In the lab, unstrained ZnO (hexagonal) shows a band gap of 3.2 eV (300 K, direct). GGA-PBEsol predicts that rock-salt ZnO in Fm-3m (+0.75% biaxial strain in the (110) plane) (remark: doubtful: two programs disagree under PBEsol) has a computed energy gap of 0.83 eV.